Compound, Symmetry, Theory, Result
PdSb₂F₁₂ (palladium hexafluoroantimonate), #2, r2SCAN+rVV10, second-order elastic constant C11 27.3 GPa; second-order elastic constant C12 10.8 GPa; second-order elastic constant C13 15.1 GPa; second-order elastic constant C22 63.4 GPa; second-order elastic constant C23 16.7 GPa; second-order elastic constant C33 41.9 GPa
C17H22N2O2, P1, HSE06 hybrid DFT, calculated Eg 4.45 eV